First-principles data

[GGA-PBEsol] TaNb4VN6 (P-6), -1% uniaxial strain along [1-100]: density of states within about 0.4 eV of the Fermi level = 0.222 states/eV per atom, energy relative to the unstrained cell = 1.493 meV/atom, uniaxial stress, positive in tension = -4.176 GPa
[WC] Ni, no spin (remark: doubtful): density of states within about 0.4 eV of the Fermi level = 2.117 states/eV per atom
[PBE+D3(BJ)] CdSn5O6 (Pmm2), -4.5% biaxial strain in the (001) plane: density of states within about 0.4 eV of the Fermi level = 0.129 states/eV per atom, energy relative to the unstrained cell = 39.74 meV/atom, mean in-plane stress, positive in tension = -9.167 GPa
[PBE+rVV10L] PbSi2 (P3m1): density of states within about 0.4 eV of the Fermi level = 0.260 states/eV per atom
[GGA-PBEsol] HfTiMo2Si8 (Pm), -0.8% biaxial strain in the (100) plane: density of states within about 0.4 eV of the Fermi level = 0.411 states/eV per atom, energy relative to the unstrained cell = 1.375 meV/atom, mean in-plane stress, positive in tension = -1.968 GPa
[GGA-PBEsol] Ta3Mo2CrN6 (P3m1), +1% biaxial strain in the (0001) plane, other dimensions held: density of states within about 0.4 eV of the Fermi level = 0.448 states/eV per atom, energy relative to the unstrained cell = 4.536 meV/atom, mean in-plane stress, positive in tension = 7.834 GPa
[LDA (VWN)] Ta4RuS8 (P-3m1): density of states within about 0.4 eV of the Fermi level = 0.501 states/eV per atom
[GGA-PBE] WMn (P4/mmm): density of states within about 0.4 eV of the Fermi level = 1.191 states/eV per atom, largest spin moment on one atom = 0.794 μB
[GGA-PBEsol] NbSe2 (Pa-3), at 3 GPa: density of states within about 0.4 eV of the Fermi level = 1.034 states/eV per atom
[GGA-PBEsol] Si8C5Ge3 (Cm): density of states within about 0.4 eV of the Fermi level = 0.136 states/eV per atom
[GGA-PBE] La3Sn4 (Cmcm), -2.25% uniaxial strain along [010], other dimensions held: density of states within about 0.4 eV of the Fermi level = 0.531 states/eV per atom, energy relative to the unstrained cell = 5.271 meV/atom, uniaxial stress, positive in tension = -2.411 GPa
[GGA-PBE] PtCrO2 (C2/m), +1.5% uniaxial strain along [001]: density of states within about 0.4 eV of the Fermi level = 0.200 states/eV per atom, largest spin moment on one atom = 2.664 μB, energy relative to the unstrained cell = 2.683 meV/atom, uniaxial stress, positive in tension = 5.443 GPa